Computed values

Compound & Space group & System & Functional & Remark & Substitutional energy [eV] \\
\hline
Hg3Se2Te & Pmm2 & In substituting for Hg (site 4 of 4), 1 in 12 & PET-MAD-S 1.6 (machine-learned potential) & - & -0.99 \\
TiAu$_{2}$ & No. 139 & scandium atom occupying a titanium lattice site, 1 in 9 & SevenNet-0 (machine-learned potential) & - & -1.11 \\
InGaAl2P4 & Pmm2 & Si substituting for Ga, 1 in 4 & DFT (r2SCAN) & - & 1.70 \\
Ga7As4Sb3 & P1 & Se substituting for Sb (site 1 of 3), 1 in 6 & r²SCAN+SOC & doubtful: it includes the strain energy of another functional's geometry & -0.08 \\